Q: What does r2SCAN+rVV10 give for BCl3 adsorbed on Si0.5Ge0.5(100)-(2×1), with one Cl on each dimer atom (1.22 nm² cell) (remark: one random arrangement of the alloy)?
A: The shortest boron–chlorine distance, from the molecule to the surface is 3.30 Å.